Simulation summary

Within LAK on r2SCAN geometries, a Zn atom (bonded to 4 O; 2.90 Å from the defect) at an O vacancy holding one H (charge +1; as H on metal; the missing O was bonded to 1 In, 1 Ga and 2 Zn; nearest metals Ga at 1.7 Å, In at 2.2 Å, Zn at 2.9 Å, Zn at 3.0 Å and Zn at 3.0 Å) in non-crystalline In–Ga–Zn oxide with [In]:[Ga]:[Zn] = 3:1:2 (remark: such values missed their lab check; a learned potential made the glass; includes a lasting rearrangement of the glass) is found to have a quadrupole coupling C_Q of ⁶⁷Zn of 14.9 MHz.
Within r2SCAN with semicore states, a Zn atom (bonded to 4 O at 1.94 to 2.12 Å) in amorphous InGaZnO4 of low density (4.75 g/cm³) (defect-free, quenched sample 5) (remark: such values missed their lab check; a learned potential made the glass) is found to have a quadrupole coupling C_Q of ⁶⁷Zn of 25.1 MHz.
A Zn atom (bonded to 4 O; 3.63 Å from the defect) at an O vacancy (charge +2; the missing O was bonded to 1 In and 3 Zn; nearest metals Zn at 1.9 Å, Zn at 2.1 Å, In at 2.2 Å, Zn at 2.5 Å and Zn at 3.6 Å) in non-crystalline In–Ga–Zn oxide with [In]:[Ga]:[Zn] = 1:1:4 was studied in HSE06 on r2SCAN geometries (remark: such values missed their lab check; a learned potential made the glass), where its quadrupole coupling C_Q of ⁶⁷Zn equals -19.1 MHz.
Within r2SCAN, a Zn atom (bonded to 5 O at 1.93 to 2.30 Å) in amorphous In-Ga-Zn oxide (In:Ga:Zn = 2:2:1) (defect-free, quenched sample 8) (remark: such values missed their lab check; a learned potential made the glass) is found to have a quadrupole coupling C_Q of ⁶⁷Zn of -26.8 MHz and a field-gradient asymmetry η of 0.61.